First-principles data

r²SCAN+rVV10 gives a surface O atom (bonded to Si, and to Si of the adsorbate; accepting an H bond from O; 0.2 Å below the adsorbate-free surface's top heavy atom) beside the adsorbed product of the step O-H* + SiMe3(NMe2) → O-SiMe3* + HNMe2 on α-quartz SiO2(10-10) with 7.6 vicinal silanols per nm² (coverage 0.76 per nm²) (remark: the product may have lower forms) an O–Si bond length of 1.62 Å, an interatomic distance of the O-Si bond (substrate to adsorbate) of 1.70 Å and a H···A distance as acceptor A in O–H···A of 1.75 Å. r²SCAN+rVV10 predicts that a surface O atom (bonded to Si, and to Si of the adsorbate; accepting an H bond from N; level with the adsorbate-free surface's top heavy atom) beside the adsorbed product of the step O-H* + SiMe3(NMe2) → O-SiMe3* + HNMe2 on OH/NH-terminated β-Si3N4(0001) with 6.0 OH nm⁻² and 6.0 NH nm⁻² (at a coverage of 0.67/nm²) (remark: the surface is metastable, as it has a lower form; the product may have lower forms) has an O–Si bond length of 1.62 Å, an interatomic distance of the O-Si bond (substrate to adsorbate) of 1.67 Å and a H···A distance as acceptor A in N–H···A of 2.18 Å. r²SCAN+rVV10 predicts that a surface O atom (bonded to Si, and to Si of the adsorbate; level with the adsorbate-free surface's top heavy atom) beside the adsorbed product of the step O-H* + SiMe3(NMe2) → O-SiMe3* + HNMe2 on fully OH-functionalized Si(111), one OH per top-layer atom (at a coverage of 0.87/nm²) (remark: an idealized termination; the product may have lower forms) has an O–Si bond length of 1.63 Å and an interatomic distance of the O-Si bond (substrate to adsorbate) of 1.65 Å. r²SCAN+rVV10 predicts that an O atom (bonded to Si and 2 Ni of the surface) of reacted O3 (split into O (on Si) and 2 × O (on Ni and Si)) on bare NiSi(010), in the setting Pnma, whose b is the shortest axis (coverage 0.89 per nm²) (remark: the thin slab distorts; the surface is metastable, as it has a lower form; other products may be lower) has an interatomic distance of the O-Si bond (adsorbate to substrate) of 1.63 Å, a closest O–Ni contact distance to the surface of 1.94 Å, a largest O(adsorbate)–Ni(surface) bond distance of 1.96 Å and a z − z(top heavy atom of the adsorbate-free surface) of 0.9 Å. r²SCAN+rVV10 gives an O atom (in C3H9OSi; bonded to Si, and to 2 Al and Ru of the surface) of reacted SiMe3(OMe) (split into C3H9OSi (on Al and Ru) and CH3 (on Al and Ru)) on pristine RuAl(110) (at a coverage of 1.00/nm²) (remark: other products may be lower) an O–Si bond length of 1.70 Å, a closest O–Al contact distance to the surface of 1.96 Å, a largest O(adsorbate)–Al(surface) bond distance of 1.97 Å, an interatomic distance of the O-Ru bond (adsorbate to substrate) of 2.33 Å and a z − z(top heavy atom of the adsorbate-free surface) of 1.3 Å. PBEsol at r²SCAN's lattice gives the oxygen–fluorine complex (O_i–F_i) in zinc-blende Si0.5Ge0.5 (ordered phase of the alloy, net charge -1, Cs point symmetry) (remark: the defect has a further local mode, which wasn't calculated) a length of the O–Si bond at the defect center in a supercell of 64 lattice sites with single-k-point sampling of 1.642 Å and a length of the F–Si bond at the defect center in a supercell of 64 lattice sites with single-k-point sampling of 1.805 Å.